{"compound": "hafnium silicon selenide", "space_group": "P4/nmm, tetragonal", "method": "HSE06 + SOC", "Seebeck coefficient S_a of the undoped material at 900 K [μV/K]": 0, "c-axis Seebeck coefficient α_c (undoped, T = 600 K) [μV/K]": -42, "c-axis Seebeck coefficient α_c (undoped, T = 900 K) [μV/K]": -44}
{"compound": "Ge2Sb2Se5", "space_group": "P-3m1, trigonal", "method": "HSE06 + SOC", "Seebeck coefficient S_a of the undoped material at 600 K [μV/K]": -3, "Seebeck coefficient S_a of the undoped material at 900 K [μV/K]": 2}
{"compound": "AuInS2", "space_group": "P6_3/mmc, hexagonal", "method": "HSE06 + SOC", "intrinsic Seebeck coefficient at 900 K [μV/K]": -442}
{"compound": "CuAs3O8", "space_group": "C2/m, monoclinic", "method": "HSE06 + SOC", "undoped thermopower at 600 K with ∇T along the direction of best electrical conduction [μV/K]": -751, "undoped thermopower at 900 K with ∇T along the direction of best electrical conduction [μV/K]": -528, "thermopower S at 600 K (undoped, direction of second-highest electrical conductivity) [μV/K]": -739, "thermopower S at 900 K (undoped, direction of second-highest electrical conductivity) [μV/K]": -508, "Seebeck coeff. (intrinsic, 3rd most conductive direction, 600 K) [μV/K]": -475, "Seebeck coeff. (intrinsic, 3rd most conductive direction, 900 K) [μV/K]": -378}